Computed values

r2SCAN with HSE06 band edges run on Ga2SiSe [I-42d, #122], F_Se, growth conditions giving the lowest defect formation energy finished: formation energy with Fermi level at valence band top (charge +1) = 1.24 eV, formation energy with Fermi level at valence band top (charge 0) = 2.38 eV, formation energy with Fermi level at valence band top (charge -1) = 3.19 eV